Simulation summary

Formula  Space group  Case  Method  Remark  Result
an isolated pair of neutral Se and Au atoms  -  lowest electronic state found, head-on collision, by centre-of-mass energy  scalar-relativistic Hartree-Fock  not checked against measurements  distance of closest approach (at 1 eV) 1.972 Å; distance of closest approach (at 3 eV) 1.854 Å; distance of closest approach (at 10 eV) 1.656 Å; distance of closest approach (at 30 eV) 1.432 Å; distance of closest approach (at 100 eV) 1.171 Å; distance of closest approach (at 300 eV) 0.937 Å
Sb on In's site beside a vacancy of Se in free-standing monolayer InSe  -  -  HSE06  -  most stable charge with Fermi level in mid gap 0.00 e; highest stable charge 2 e; lowest stable charge -1 e
surface reaction AlH(CH3)2(a) → AlH(CH3)(a) + CH3(a) on Al-terminated θ-CuAl2(001) in the presence of preadsorbed Cu (21.9 atoms nm⁻²)  -  surface cell area 1.46 nm²  r2SCAN+rVV10//rev-vdW-DF2  the same calculation in rev-vdW-DF2 missed its lab check on clean surfaces' barriers; the surface itself rearranges; the layer rearranges into a lower form than its reference; it may split as it lands; the layer has a lower arrangement that the search missed; counts from the reactant's rearranged layer; the top may be too high, as its layer is in a higher form than the reactant's; the layer is metastable  activation barrier from the adsorbed reactant 0.32 eV
InGaZnO4 (amorphous, low density, 5.24 g/cm³)  -  In atom (with a share of the trapped electrons; neighbours O at 2.16, 2.18, 2.20 and 2.29 Å; nearest metal Ga at 2.64 Å; 2.96 Å from the defect) at interstitial H (charge -1; as a hydroxyl; nearest metals Zn at 2.7 Å, In at 2.8 Å, Ga at 2.8 Å, In at 3.0 Å and Zn at 3.1 Å)  r²SCAN  not checked against measurements; a learned potential made the glass; metals trap two of the electrons, and in HSE06 such forms are almost never as stable as charge +1; includes a lasting rearrangement of the glass; without the cell's charged background, about 0.2 eV higher per unit of positive charge; with the core hole its sign may differ  initial-state In 1s binding-energy shift (relative to its element's mean in the defect-free film) -0.19 eV; initial-state In 1s binding-energy shift (relative to the same atom without the defect) 0.15 eV
aqueous [Co(NH3)6]³⁺  -  octahedral, singlet  B3LYP-D4/C-PCM with no outer waters  -  bond length from Co to ammonia 1.977 Å
phosphorus-doped oxide (PSG) with 1 P per 8 Si (Si32P4O74 cell)  -  reaction P-O + HCl → P-Cl + H-O of one molecule with one P-O bond, for cleavage of one typical 1.57 Å bond between the P under attack (bound to 4 O) and the departing O (bound to 1 P and 1 Si, bond angle 122°)  r2SCAN+rVV10  barely checked against measurements; the glass is a bond-switching model; probably about 0.2 eV too low, to judge by coupled cluster on molecules  transition-state energy (relative to the free gas and the empty glass) 2.14 eV; activation barrier (from the molecule's lowest state beside the bond) 2.61 eV
OH-terminated amorphous TiO2 (4.1 OH nm⁻²)  -  reaction [C4H11O3P]* + Ru(tmm)(CO)3 → [C4H11O3P]Ru(tmm)(CO)2* + CO (Ru(tmm)(CO)3 = tricarbonyl(trimethylenemethane)ruthenium) at a full inhibitor layer of butylphosphonic acid (bound by BuPO3H2 + OH* → PC4H10O3* + H2O; 3.4 per nm²), 1.46 nm² supercell, gas pressure 10 Pa  transition-state theory on ωB97M-V//r2SCAN+rVV10  not checked against measurements; an unconfirmed saddle; one patch of a glass that a learned potential made; with estimated vibrations  Arrhenius activation energy of the reaction from the adsorbed state (250 °C) 1.61 eV; log10 of the rate constant of the reaction from the adsorbed state in s⁻¹ (250 °C) -2.7; log10 of the reverse rate constant in s⁻¹ (250 °C) 8.4; log10 of the reaction probability per collision (250 °C) -13.7
the gas-phase reaction Hf(CH3)2Cp2 + C6H5OH → Hf(OC6H5)(CH3)Cp2 + CH4  -  second reactant: a molecular model of a phenolic hydroxyl; surface modeled: an oxidised carbon mask, or a resist  ωB97X-D3(BJ)  -  Hf-C distance (reacting bond in the first reactant) 2.25 Å; Hf-C Mayer bond order (reacting bond in the first reactant) 1.07; Hirshfeld charge on the Hf in the first reactant 0.53 e; H-O distance (reacting bond in the second reactant) 0.96 Å; H-O Mayer bond order (reacting bond in the second reactant) 0.96
Al1 Os1  Pm-3m, No. 221  chlorine interstitial (Cl_i), Cl incorporated from HCl with loss of H2, at its preferred site coordinated to 2 Al and 4 Os  PBEsol on rescaled r2SCAN geometries  not checked against measurements  solution energy (without zero-point energy) 6.58 eV; solution energy (with zero-point energy from r2SCAN) 6.60 eV
In0.5Ga0.5As(110) surface without adsorbates  -  reaction PH3(g) → PH2* + H* (dissociative adsorption; PH2 goes to the Ga atom and H to the As atom) at two bonded surface atoms (bare Ga and bare As), 1.46 nm² surface cell  RPBE//r2SCAN+rVV10  r2SCAN+rVV10 missed its lab check on barriers; one random arrangement of the alloy  activation barrier (from the adsorbed state) 1.29 eV; transition-state energy (relative to the separated reactants) 1.14 eV; reverse barrier 1.06 eV
amorphous In2O3  -  O atom (bonded to 4 In; 3.50 Å from the defect) at interstitial H (charge -1; as H on metal; nearest metals In at 1.8 Å, In at 2.0 Å, In at 2.5 Å, In at 3.3 Å and In at 3.7 Å)  r²SCAN  not checked against measurements; a learned potential made the glass; usually not the lowest form at this charge; without the cell's charged background, about 0.2 eV higher per unit of positive charge; with the core hole its sign may differ  initial-state O 1s binding-energy shift (relative to its element's mean in the defect-free film) 0.54 eV; initial-state O 1s binding-energy shift (relative to the same atom without the defect) 0.07 eV
GaN (gallium mononitride)  -  scandium-vacancy pair (ScGa–VN), total spin moment of 0 μB in the +3 charge state and 1 μB in the +2 charge state, with a metastable structure in the +3 charge state  DD-r2SCAN + one-dimensional multiphonon theory with HSE06 coupling  the pair isn't bound at some charges; the repulsion is overstated; such values missed their lab check badly, and real capture can be far faster  direct multiphonon capture cross-section at 300 K (hole capture at charge +2) 1e-19 cm²